DFT results

Q: What does PBE give for Sc3InGa2N6 (space group P2/m, no. 10) (remark: doubtful: it includes the strain energy of another functional's geometry)?
A: The ΔE_mix vs. P2/m ScInN2 and P2/m ScGaN2 is 23.79 meV/atom.